First-principles data

* Ca2CdSb [Amm2]: LDA isotropic aggregate V_S 2.437 km s⁻¹, Debye temperature from elastic constants 265.4 K
* CsSnClI2 [Pmmm]: PBEsol isotropic aggregate V_S 1.290 km s⁻¹, Debye temperature from elastic constants 125.3 K
* SnSi7 [I-42m]: PBE isotropic aggregate V_S 4.292 km s⁻¹, Debye temperature from elastic constants 504.3 K
* CsRbPt3S4 [Cmcm]: MACE-MPA-0+D3(BJ) (machine-learned potential) isotropic aggregate V_S 1.255 km s⁻¹, Debye temperature from elastic constants 145.6 K
* GeSi7C8 [P3m1]: r2SCAN isotropic aggregate V_S 7.385 km s⁻¹, Debye temperature from elastic constants 1103 K
* IrAl3 [P-6m2]: r2SCAN+rVV10 isotropic aggregate V_S 2.436 km s⁻¹, Debye temperature from elastic constants 330.3 K
* SiSn [P63/mmc]: LDA isotropic aggregate V_S 2.106 km s⁻¹, Debye temperature from elastic constants 253.1 K
* YVAl6 [Cmcm], Amm2 order with 100% unlike pairs: PET-OMAD-S (machine-learned potential) isotropic aggregate V_S 4.062 km s⁻¹, Debye temperature from elastic constants 523.8 K